crystal, space group, case, method, remark, Fermi contact term for ⁶⁹Ga [MHz], Ga-69 dipolar hyperfine constant A_dip (A∥ = A_iso + 2A_dip) [MHz]
wurtzite GaN, P6_3mc, "Ga-site Mn neighboring Ga-site Sc, charge +2, spin 1, about Cs symmetry, nucleus: Ga with 4 N at 1.92 to 2.08 Å, 3.19 Å from the atom with the most spin", DD-PBE0 on HSE06 geometries, the isotropic part lacks core polarization, 22.2, 1.90
β-Ga2O3, -, "Ga-site Al neighboring Ga-site Ti, charge 0, spin 1/2, on the Ga site with 6 O at a mean 2.00 Å and the Ga site with 6 O at a mean 2.00 Å, about C1 symmetry, nucleus: Ga with 6 O at 1.93 to 2.08 Å, 3.08 Å from the atom with the most spin", DD-PBE0 on HSE06 geometries, "rough, as it's sensitive to the k-mesh; the isotropic part lacks core polarization", 120, 1.38